{"formula": "CuAl2", "sg": "I4/mcm", "case": "I migration by the interstitial mechanism, on the way I takes a site of Al and pushes that atom out", "xc": "PBEsol on rescaled r²SCAN geometries", "remark": "not checked against measurements; the small cell strains the interstitial, raising its energy; the small cell strains the saddle, raising its energy; the whole cell distorts at a saddle, so it may depend much on the cell's size", "migration barrier for 3D diffusion without ZPE correction [eV]": 1.42, "activation energy for three-dimensional migration including r2SCAN zero-point energy [eV]": 1.42}